First-principles data

Crystal	Symmetry	Functional	Remark	Top optical phonon [cm⁻¹]
CdLi$_2$SiSe$_2$Te$_2$	#42	DFT (r2SCAN)	without LO-TO splitting	407
Ni$_6$PtFe$_5$	#71	EAM (force field)	without LO-TO splitting	301